compound & space group & system & functional & remark & result \\
\hline
ferroelectric orthorhombic HfO2 & - & O vacancy (V_O), O site type: 4 × Hf at mean 2.18 Å, spin polarization 1 μB at q = -1 and 0 μB at q = -2 & r2SCAN + one-dimensional multiphonon theory with HSE06 coupling & such values missed their lab check badly, and real capture can be far faster & direct multiphonon-emission cross section for conduction-band electron capture at 300 K, q = -1 2.3e-18 cm² \\
4H-SiC & P63mc & interstitial B, net spin 0 μB at charge +3 and 1 μB at charge +2, in a metastable form at charge +3 & DD-r2SCAN + one-dimensional multiphonon theory with HSE06 coupling & other routes probably dominate; the repulsion is overstated; such values missed their lab check badly, and real capture can be far faster & hole capture cross section by direct multiphonon emission at 300 K for the defect in charge state +2 5.5e-23 cm² \\
Si-I & - & C–Zn defect pair (C_Si–Zn_Si), total spin moment of 1 μB in the -1 charge state and 0 μB in the -2 charge state & HISS + one-dimensional multiphonon theory with HSE06 coupling & from an extrapolated curve; other routes probably dominate; such values missed their lab check badly, and real capture can be far faster & hole capture cross section by direct multiphonon emission at 300 K for the defect in charge state -2 1.6e-20 cm² \\
wurtzite GaN & P6_3mc & antisite Ga on the N sublattice (Ga_N), total spin moment of 2 μB in the 0 charge state and 1 μB in the -1 charge state & r2SCAN + one-dimensional multiphonon theory with HSE06 coupling & other routes probably dominate; such values missed their lab check badly, and real capture can be far faster & direct multiphonon-emission cross section for conduction-band electron capture at 300 K, q = 0 2.9e-17 cm² \\
beta-Si3N4 & P63/m & vacancy of N, on the N site with 3 Si neighbours at a mean 1.74 Å, net spin 0 μB at charge -1 and 1 μB at charge -2, in a metastable form at charge -2 & HSE06 + one-dimensional multiphonon theory & such values missed their lab check badly, and real capture can be far faster & direct multiphonon-emission cross section for conduction-band electron capture at 300 K, q = -1 6.8e-19 cm²; direct multiphonon-emission cross section for conduction-band electron capture at 150 K, q = -1 1.1e-19 cm²; direct multiphonon-emission cross section for conduction-band electron capture at 450 K, q = -1 1.5e-18 cm²; nonradiative electron capture coefficient at 300 K, direct multiphonon emission, for a center initially in charge state -1 9.4e-12 cm³/s; Eσ for electron capture near 300 K, initial charge state q = -1 0.06 eV \\
InGaZnO4 & P2/m & vacancy of Ga next to interstitial H, with its cations ordered, net spin 1 μB at charge +1 and 0 μB at charge 0 & HISS + one-dimensional multiphonon theory with HSE06 coupling & one charge is never the lowest (negative U); other routes probably dominate; such values missed their lab check badly, and real capture can be far faster & direct multiphonon-emission cross section for conduction-band electron capture at 300 K, q = +1 2.5e-18 cm² \\
alpha-Al2O3 & R-3c & Rh interstitial defect (Rh_i), total spin moment of 1 μB in the +2 charge state and 2 μB in the +1 charge state & HSE06 + one-dimensional multiphonon theory & the carrier changes its orbital on the way; from an extrapolated curve; other routes probably dominate; depends on where the coupling is taken; such values missed their lab check badly, and real capture can be far faster & direct multiphonon-emission cross section for conduction-band electron capture at 300 K, q = +2 1.7e-24 cm²; direct multiphonon-emission cross section for conduction-band electron capture at 150 K, q = +2 1.4e-24 cm²; direct multiphonon-emission cross section for conduction-band electron capture at 450 K, q = +2 4.8e-24 cm²; nonradiative electron capture coefficient at 300 K, direct multiphonon emission, for a center initially in charge state +2 3.2e-17 cm³/s; Eσ for electron capture near 300 K, initial charge state q = +2 0.04 eV \\
α-quartz SiO2 & - & Bi atom occupying a Si lattice site (Bi_Si), total spin moment of 0 μB in the +1 charge state and 1 μB in the 0 charge state & HSE06 + one-dimensional multiphonon theory & such values missed their lab check badly, and real capture can be far faster & hole capture cross section by direct multiphonon emission at 300 K for the defect in charge state 0 1.1e-16 cm²; hole capture cross section by direct multiphonon emission at 150 K for the defect in charge state 0 8.9e-17 cm²; hole capture cross section by direct multiphonon emission at 450 K for the defect in charge state 0 1.5e-16 cm²; direct multiphonon hole capture coefficient at 300 K for the defect in charge state 0 6.4e-10 cm³/s; Ea(σp) near 300 K, q = 0 before capture 0.02 eV \\
wurtzite AlN & P63mc & Ge on N's site, net spin 1 μB at charge +4 and 2 μB at charge +3 & DD-r2SCAN + one-dimensional multiphonon theory with HSE06 coupling & one charge is never the lowest (negative U); an unsure charge correction; from an extrapolated curve; the repulsion is overstated; depends on where the coupling is taken; such values missed their lab check badly, and real capture can be far faster & hole capture cross section by direct multiphonon emission at 300 K for the defect in charge state +3 3.1e-22 cm² \\
bixbyite In2O3 & Ia-3 & In vacancy (V_In), on In bonded to 6 O at 2.18 Å on average, magnetization 1 μB per cell at charge -2 and 0 μB per cell at charge -3, not the lowest-energy form at charge -2 & DD-r2SCAN + one-dimensional multiphonon theory with HSE06 coupling & one charge is never the lowest (negative U); the host also self-traps holes; from an extrapolated curve; other routes probably dominate; such values missed their lab check badly, and real capture can be far faster & hole capture cross section by direct multiphonon emission at 300 K for the defect in charge state -3 1.4e-17 cm² \\
diamond-cubic Ge & - & Ga–vacancy defect pair (Ga_Ge–V_Ge), total spin moment of 0 μB in the -1 charge state and 1 μB in the -2 charge state & DD-r2SCAN + one-dimensional multiphonon theory with HSE06 coupling & the spin is unsure; depends on the cell's size; such values missed their lab check badly, and real capture can be far faster & direct multiphonon-emission cross section for conduction-band electron capture at 300 K, q = -1 2.3e-23 cm² \\
β-Ga2O3 & C2/m & Ga vacancy (V_Ga), on Ga bonded to 4 O at 1.84 Å on average, magnetization 2 μB per cell at charge -1 and 1 μB per cell at charge -2, not the lowest-energy form at charge -1 & HSE06 + one-dimensional multiphonon theory & one charge is never the lowest (negative U); the carrier changes its orbital on the way; the host also self-traps holes; from an extrapolated curve; near or past the s-wave limit, so it only shows fast capture; depends on where the coupling is taken; such values missed their lab check badly, and real capture can be far faster & hole capture cross section by direct multiphonon emission at 300 K for the defect in charge state -2 7.8e-14 cm²; hole capture cross section by direct multiphonon emission at 150 K for the defect in charge state -2 1.3e-13 cm²; hole capture cross section by direct multiphonon emission at 450 K for the defect in charge state -2 6.1e-14 cm²; direct multiphonon hole capture coefficient at 300 K for the defect in charge state -2 4.7e-07 cm³/s; Ea(σp) near 300 K, q = -2 before capture -0.02 eV \\